DFT results

HISS gives C_O with added H near the a-Al2O3/a-InGaZnO4 interface (at a depth of 1.2 Å in amorphous InGaZnO4 from interface 1) (remark: one site in one model; shallow levels aren't counted; the passivant doesn't stay bonded at the defect; includes a wider rearrangement of the stack; its depth differs with its charge) a stable charge state q at EF = EV (amorphous InGaZnO4) of 7 e and a thermodynamically stable charge state for EF at the a-InGaZnO4 CBM of 5 e.
PBEsol ΔSCF on r2SCAN geometries gives a Hf atom (bonded to 7 O at 2.15 to 2.28 Å and 1 N at 2.19 Å; bonded to the added N; 3.1 Å into the monoclinic HfO2(010) from the electrode's outer plane) at N on O's site (2.1 Å into the monoclinic HfO2(010) from the electrode's outer plane) in a stack of TiN(001)/monoclinic HfO2(010)/TiN(001) capacitor with excess oxygen (3.7 atoms/nm²) (remark: atoms' shifts narrowly missed their lab check; one small model of the interface; the oxide's binding energies are probably too high) a Fermi-referenced Hf 4f binding energy of the solid minus the vacuum-referenced value for HfF4 gas of -8.37 eV.